simple cubic antimony, under an applied pressure of 6 GPa; DFT (LDA); near-Fermi-level density of states (DOS, window half-width ≈ 0.2 eV) 0.445 states/eV per atom; average electron speed at the Fermi level 16.23 10⁵ m/s
BaSrAl7Ge [P4mm], +3% biaxial strain in the (001) plane; DFT-PBE; near-Fermi-level density of states (DOS, window half-width ≈ 0.2 eV) 0.350 states/eV per atom; strain-induced change in total energy 10.43 meV/atom; mean in-plane stress σ∥ (positive = tensile) 2.385 GPa
Al4CoPt [I422, tetragonal]; DFT (LDA); near-Fermi-level density of states (DOS, window half-width ≈ 0.2 eV) 0.556 states/eV per atom
Si5C [I-4m2, tetragonal]; DFT (r2SCAN); near-Fermi-level density of states (DOS, window half-width ≈ 0.2 eV) 0.033 states/eV per atom
BaLi2 [P6/mmm], on the lattice of BaAu2; PBE+D3(BJ); near-Fermi-level density of states (DOS, window half-width ≈ 0.2 eV) 0.747 states/eV per atom; average electron speed at the Fermi level 3.850 10⁵ m/s
VNbO4 [Cmmm], +1% biaxial strain in the (100) plane; DFT-PBE; near-Fermi-level density of states (DOS, window half-width ≈ 0.2 eV) 0.584 states/eV per atom; spin polarization near the Fermi level 87.45 %; maximum spin magnetic moment on a single atom 1.645 μB; strain-induced change in total energy 2.878 meV/atom; mean in-plane stress σ∥ (positive = tensile) 4.303 GPa
GeHfCSn [R3m, rhombohedral]; DFT-PBE; near-Fermi-level density of states (DOS, window half-width ≈ 0.2 eV) 0.383 states/eV per atom; average electron speed at the Fermi level 7.182 10⁵ m/s
Co3Fe3Si2 [R3m, rhombohedral], under biaxial strain of -4.5% in the (0001) plane; PBE+D2 (remark: doubtful); near-Fermi-level density of states (DOS, window half-width ≈ 0.2 eV) 0.515 states/eV per atom; spin polarization near the Fermi level -22.10 %
TiZr2HfN4 [Pmm2, orthorhombic], under biaxial strain of +2% in the (001) plane; DFT (r2SCAN); near-Fermi-level density of states (DOS, window half-width ≈ 0.2 eV) 0.305 states/eV per atom; strain-induced change in total energy 15.48 meV/atom; mean in-plane stress σ∥ (positive = tensile) 10.79 GPa
AlTiO3 [R3c, rhombohedral]; DFT-PBEsol; near-Fermi-level density of states (DOS, window half-width ≈ 0.2 eV) 0.498 states/eV per atom; spin polarization near the Fermi level 99.54 %; maximum spin magnetic moment on a single atom 0.679 μB
Cu2MnBa [P4/mmm, tetragonal]; DFT-PBE; near-Fermi-level density of states (DOS, window half-width ≈ 0.2 eV) 0.656 states/eV per atom; average electron speed at the Fermi level 4.485 10⁵ m/s; spin polarization near the Fermi level -32.68 %; maximum spin magnetic moment on a single atom 3.640 μB
diamond cubic tin, under an applied pressure of 0.5 GPa; DFT (r2SCAN); near-Fermi-level density of states (DOS, window half-width ≈ 0.2 eV) 0.028 states/eV per atom